Calculated properties

Si vacancy defect near the (111) Si/Si3N4 interface, 7.0 Å deep on the Si side of interface 1, 4 Si bonds at the site
functional: HSE06
remark: one site in one model; one charge is only metastable; a nearby site is lower; a lower state of another sort isn't counted; not converged with the cell's size; this method missed its lab check
charge transition level above the Si VBM for -1 → -2, at the fixed geometry of the initial charge state: 1.36 eV
Franck-Condon relaxation energy in charge state -2 after the vertical transition from -1: 0.17 eV
charge transition level above the Si VBM for -2 → -1, at the fixed geometry of the initial charge state: 0.92 eV
Franck-Condon relaxation energy in charge state -1 after the vertical transition from -2: 0.27 eV
1D configuration coordinate offset ΔQ, charge states -1/-2: 2.9 amu^½ Å

Si vacancy near the interface of a HfO2/SiO2 stack on Si(001), Si region, 4.4 Å from its upper (001) boundary with SiO2 (interface no. 1), 4 Si in the site's first coordination shell
functional: HSE06
remark: one site in one model; a nearby site is lower; a lower state of another sort isn't counted; a broken-symmetry spin state; this method missed its lab check
charge transition level above the Si VBM for 0 → -1, at the fixed geometry of the initial charge state: 0.91 eV
Franck-Condon relaxation energy in charge state -1 after the vertical transition from 0: 0.31 eV
charge transition level above the Si VBM for -1 → 0, at the fixed geometry of the initial charge state: 0.33 eV
Franck-Condon relaxation energy in charge state 0 after the vertical transition from -1: 0.27 eV
1D configuration coordinate offset ΔQ, charge states 0/-1: 2.7 amu^½ Å